Simulation summary

Task: estimate the r²SCAN+rVV10 result for AgPd$_3$S$_4$ (silver palladium sulfide) (space group Pm$\bar{3}$n) (remark: the magnetic order is undecided).
Answer: magnetization M 0.04 μ_B/atom

Q: What does DD-r²SCANH with spin-orbit coupling give for Mg3CdS4 (space group Pmn21)?
A: The theoretical band gap E$_g$ is 4.89 eV.

Task: estimate the r²SCAN result for La5AuIn2 (space group I4/mcm).
Answer: ΔH$_f$ -0.55 eV/atom

Task: estimate the HSE06+D3 result for BiGaO3 (space group Pcca).
Answer: theoretical band gap E$_g$ 3.13 eV

Task: estimate the r²SCAN result for AgIn3P2Te2 (space group P-4m2).
Answer: κ$_{ph}$,a (300 K, r2SCAN BTE) 3.14 W m⁻¹ K⁻¹, b-axis lattice thermal conductivity at room temperature from the Boltzmann transport equation with r2SCAN 3.14 W m⁻¹ K⁻¹, c-axis lattice thermal conductivity at room temperature from the Boltzmann transport equation with r2SCAN 1.38 W m⁻¹ K⁻¹, Λ$_{50}$ at room temperature (phonon BTE, r2SCAN) 21.3 nm, average lattice thermal conductivity κ$_L$ at room temperature without isotope scattering (Boltzmann transport equation, r2SCAN) 2.56 W m⁻¹ K⁻¹ and four-phonon contribution to the total scattering rate of heat-carrying phonons at room temperature (BTE, r2SCAN) 26.9 %

Task: estimate the r²SCAN result for the enargite Cu$_3$AsS$_4$(110) surface.
Answer: ionization potential 4.98 eV

Q: What does r²SCAN give for the (101) surface of Fe5Pt (space group Cmmm)?
A: The WF is 3.97 eV.

Task: estimate the r²SCAN+D4 result for aluminum monotelluride (AlTe) (space group R3m).
Answer: density 4.06 g cm⁻³ and ΔE vs. competing phases 3 meV atom⁻¹

Q: What does r²SCAN give for the (100) surface of Ca$_2$Hf$_3$O$_8$ (calcium hafnium oxide) (space group C2/m)?
A: The ionization potential is 4.48 eV.

Task: estimate the r²SCAN result for MgNi$_5$As$_2$ (magnesium nickel arsenide) (space group Immm).
Answer: r2SCAN resistivity of a square wire of width 8 nm at room temperature, including any spin-orbit correction 52.8 uOhm cm, electron momentum relaxation time at room temperature (Drude model) 14.19 fs, Ziman resistivity ρ$_e$-ph at T = 77 K (r²SCAN plus SOC correction, if any) 6.69 uOhm cm, r2SCAN plasma frequency 2.96 eV, relative increase in electron-phonon resistivity with temperature at room temperature in r²SCAN (spin-orbit correction included, if any) 0.359 % per K and r2SCAN electrical resistivity anisotropy ratio (max/min, including any SOC correction) 1.38

Q: What does r²SCAN give for intermetallic KPt$_2$In$_5$ (space group Immm)?
A: The atomic volume is 24.4 Å3/atom.

Task: estimate the r²SCAN result for the zircon-type gadolinium arsenate(100) surface.
Answer: surface energy σ 0.68 J/m2

Task: estimate the r²SCAN result for C15 Laves phase Pt$_2$Ba.
Answer: RMS Fermi velocity v$_F$,rms 4.65 10⁵ m/s, Drude plasma frequency for E ∥ a 3.40 eV, plasma frequency along the b axis 3.40 eV and plasma frequency along the c axis 3.40 eV

Task: estimate the r²SCAN result for Y$_2$NiZnSi$_2$ (yttrium nickel zinc silicide) (space group P$\bar{6}$m2).
Answer: density 5.23 g cm⁻³, ΔE vs. competing phases 26 meV atom⁻¹, cohesion energy 4.71 eV/atom and density of states at the Fermi level 0.69 per eV per atom

Task: estimate the r²SCAN result for the (10$\bar{1}$3) surface of Sc$_2$Hf$_3$N$_4$ (scandium hafnium nitride) (space group P$\bar{3}$m1).
Answer: WF 2.90 eV

Task: estimate the r²SCAN+U result for Ca4MnO5 (space group I4/m).
Answer: compression modulus 123 GPa